Compound & Symmetry & Case & Functional & Remark & Largest local magnetic moment on any atom [μ_B] \\
\hline
RuAl & Pm-3m & free-standing 1.05 nm thick (110) film, 5 atomic layers, with 7.9 N atoms/nm² adsorbed in an ordered layer on the top face & PBEsol on rescaled r2SCAN geometries & functionals differ widely on its moments & 0.00 \\